Simulation summary

- InAlP2 in No. 115, interstitial Mg atom: DD-RSH-CAM (remark: the guest may have taken a host atom's site) nearest-neighbour distance dNN of Mg (neighbour: P), charge 0 2.37 Å